DFT results

Calculations on the transfer of one hydrogen atom from CH3CH2OH* to the surface, leaving CH2CH2OH*, on Ru(0001) initially covered with 1.9 Cp rings/nm² (lateral cell area: 1.59 nm²) with RPBE//rev-vdW-DF2 (remark: any barrier to entering the layer is left out) yield a saddle-point energy with respect to the gaseous reactant of 1.35 eV.